Computed values

r2SCAN+D3(BJ) gives SrCdSbBr (space group R-3m) a length of lattice vector a of 4.734 Å and a c of 39.46 Å.